Simulation summary

According to PBE, GaVCSn [P3m1, no. 156] (on the lattice of GaVCGe) has an average nearest-neighbour interatomic distance of 2.031 Å and a ⟨dNN⟩ (Sn site, 4-fold coordination) of 2.732 Å.
At the r²SCAN level, SnSiGe2 [Pmm2] (-3% biaxial strain in the (010) plane, other dimensions held) shows an average nearest-neighbour interatomic distance of 2.450 Å, a minimum first-shell distance around Sn of 2.519 Å and a longest Sn–X distance (X = first-shell neighbor) of 2.555 Å.
At the PBEsol level, AuCu3-type ScIn3 [Pm-3m, no. 221] (-3.6% uniaxial strain along [111], other dimensions held) shows an average nearest-neighbour interatomic distance of 3.075 Å, a minimum first-shell distance around In of 3.075 Å and a longest In–X distance (X = first-shell neighbor) of 3.150 Å.
At the PBEsol level, a two-dimensional crystal of ordered AlSe0.5S0.5 shows an average nearest-neighbour interatomic distance of 2.364 Å, a thickness d from the bottommost to the topmost atom of 3.084 Å, a lattice constant a of 3.651 Å, a cell length b of 9.927 Å and a ⟨dNN⟩ (Al site, 4-fold coordination) of 2.439 Å.
At the r²SCAN level, LaCd4 [I4/mmm, no. 139] (+3.6% shear strain between [100] and [001]) shows an average nearest-neighbour interatomic distance of 2.922 Å, a minimum first-shell distance around Cd of 2.736 Å and a longest Cd–X distance (X = first-shell neighbor) of 3.266 Å.
At the PBEsol level, brizziite (NaSbO3) (+1% biaxial strain in the (0001) plane, other dimensions held) shows an average nearest-neighbour interatomic distance of 2.074 Å, a minimum first-shell distance around Sb of 2.008 Å and a longest Sb–X distance (X = first-shell neighbor) of 2.036 Å.
At the r²SCAN level, NiIn2O4 [I4/mmm, no. 139] (on the lattice of NiY2O4) shows an average nearest-neighbour interatomic distance of 2.000 Å and an average distance from the In site to the atoms in its nearest-neighbour shell of 2.085 Å.
According to LDA, a sheet of VSe2 (on the lattice of VS2) has an average nearest-neighbour interatomic distance of 2.415 Å, a thickness d from the bottommost to the topmost atom of 3.258 Å and a ⟨dNN⟩ (Se site, 3-fold coordination) of 2.415 Å.
According to LDA, ZnGa2O4 [Fd-3m, no. 227] (on the lattice of ZnAl2O4) has an average nearest-neighbour interatomic distance of 1.893 Å and a ⟨dNN⟩ (Ga site, 6-fold coordination) of 1.928 Å.
At the PBE level, Li2TaVO6 [R3] (+3% uniaxial strain along [0001], other dimensions held) shows an average nearest-neighbour interatomic distance of 1.863 Å, a minimum first-shell distance around Ta of 1.877 Å and a longest Ta–X distance (X = first-shell neighbor) of 1.877 Å.
According to PBEsol, HfZrW2Mo2 [Imm2, no. 44] (+2.25% biaxial strain in the (001) plane, other dimensions held) has an average nearest-neighbour interatomic distance of 2.840 Å, a minimum first-shell distance around Zr of 3.134 Å and a longest Zr–X distance (X = first-shell neighbor) of 3.322 Å.
According to PBE, MgRuSn4 [I4/mcm, no. 140] (+2.4% biaxial strain in the (001) plane, other dimensions held) has an average nearest-neighbour interatomic distance of 2.900 Å, a minimum first-shell distance around Ru of 2.846 Å and a longest Ru–X distance (X = first-shell neighbor) of 2.927 Å.
At the PBEsol level, W6PtCo [Pm-3] (on the lattice of W6PtAl) shows an average nearest-neighbour interatomic distance of 2.533 Å and a ⟨dNN⟩ (Co site, 12-fold coordination) of 2.771 Å.
According to PBE, Rb2SnBr6 [Fm-3m, no. 225] (on the lattice of Rb2SnI6) has an average nearest-neighbour interatomic distance of 3.012 Å and an average distance from the Br site to the atoms in its nearest-neighbour shell of 2.670 Å.
According to PBE, PtBi4 [P4/nbm, no. 125] (+5.4% shear strain between [110] and [001]) has an average nearest-neighbour interatomic distance of 2.946 Å, a minimum first-shell distance around Pt of 2.938 Å and a longest Pt–X distance (X = first-shell neighbor) of 2.978 Å.
At the r²SCAN level, GeSi7 [C2/m] (+1.5% biaxial strain in the (010) plane, other dimensions held) shows an average nearest-neighbour interatomic distance of 2.381 Å, a minimum first-shell distance around Ge of 2.404 Å and a longest Ge–X distance (X = first-shell neighbor) of 2.429 Å.
According to rev-vdW-DF2, Sc2Ge2Te5 [P-3m1, no. 164] (+6.75% shear strain between [1-100] and [0001]) has an average nearest-neighbour interatomic distance of 2.907 Å, a minimum first-shell distance around Sc of 2.838 Å and a longest Sc–X distance (X = first-shell neighbor) of 3.079 Å.
At the PBE level, BaMg2Bi2 [P-3m1, no. 164] (on the lattice of BaMg2Sb2) shows an average nearest-neighbour interatomic distance of 3.056 Å and a ⟨dNN⟩ (Bi site, 4-fold coordination) of 2.941 Å.
At the r²SCAN level, ordered Hg0.5Zn0.5O [Cmmm, no. 65] (on the lattice of CdZnO2) shows an average nearest-neighbour interatomic distance of 2.009 Å and a ⟨dNN⟩ (Hg site, 4-fold coordination) of 2.236 Å.
According to LDA, Ca2AlTaO6 [P4/mmm, no. 123] (on the lattice of Pb2AlTaO6) has an average nearest-neighbour interatomic distance of 2.053 Å and a ⟨dNN⟩ (Ca site, 12-fold coordination) of 2.776 Å.
According to PBEsol, CoB [Pnma, no. 62] (-2.25% biaxial strain in the (001) plane, other dimensions held) has an average nearest-neighbour interatomic distance of 1.928 Å, a minimum first-shell distance around Co of 2.038 Å and a longest Co–X distance (X = first-shell neighbor) of 2.075 Å.
According to PBEsol, Nb2W5 [C2/m, no. 12] (+2% uniaxial strain along [100], other dimensions held) has an average nearest-neighbour interatomic distance of 2.751 Å, a minimum first-shell distance around Nb of 2.753 Å and a longest Nb–X distance (X = first-shell neighbor) of 2.822 Å.
According to PBE, Cd2PCl [R-3m, no. 166] (on the lattice of Cd2AsCl) has an average nearest-neighbour interatomic distance of 2.822 Å and a ⟨dNN⟩ (P site, 6-fold coordination) of 2.718 Å.
At the PBE level, SiGe [R3m] (on the lattice of SiSn) shows an average nearest-neighbour interatomic distance of 2.600 Å and a ⟨dNN⟩ (Ge site, 4-fold coordination) of 2.648 Å.
At the PBE level, LuYTa2O8 [C2] (on the lattice of LaYTa2O8) shows an average nearest-neighbour interatomic distance of 1.985 Å and a ⟨dNN⟩ (Lu site, 8-fold coordination) of 2.424 Å.
According to PBEsol, CoMnNi [P3m1, no. 156] (on the lattice of CoPtNi) (remark: doubtful) has an average nearest-neighbour interatomic distance of 2.544 Å and a ⟨dNN⟩ (Mn site, 12-fold coordination) of 2.598 Å.
According to PBE+D3(BJ), HfSSe [C2/m] (+1.2% shear strain between [010] and [100]) has an average nearest-neighbour interatomic distance of 2.583 Å, a minimum first-shell distance around Hf of 2.543 Å and a longest Hf–X distance (X = first-shell neighbor) of 2.666 Å.
According to PBE, β-Si3N4 [P6_3/m, no. 176] (+3.6% uniaxial strain along [1-100], other dimensions held) has an average nearest-neighbour interatomic distance of 1.763 Å, a minimum first-shell distance around N of 1.760 Å and a longest N–X distance (X = first-shell neighbor) of 1.784 Å.
According to r²SCAN, NbN [P6_3/mmc, no. 194] (on the lattice of ZrN) has an average nearest-neighbour interatomic distance of 2.295 Å and a ⟨dNN⟩ (Nb site, 6-fold coordination) of 2.295 Å.
According to PBEsol, B2 TlCl (on the lattice of TlBr) has an average nearest-neighbour interatomic distance of 3.385 Å and a ⟨dNN⟩ (Cl site, 8-fold coordination) of 3.385 Å.
According to PBE, Ga6N5P [Cm] (+3% biaxial strain in the (001) plane, other dimensions held) has an average nearest-neighbour interatomic distance of 2.038 Å, a minimum first-shell distance around N of 1.995 Å and a longest N–X distance (X = first-shell neighbor) of 2.097 Å.
At the PBE level, HfZr2TiSi4 [Pm, no. 6] (+2% uniaxial strain along [001], other dimensions held) shows an average nearest-neighbour interatomic distance of 2.589 Å, a minimum first-shell distance around Hf of 2.701 Å and a longest Hf–X distance (X = first-shell neighbor) of 2.920 Å.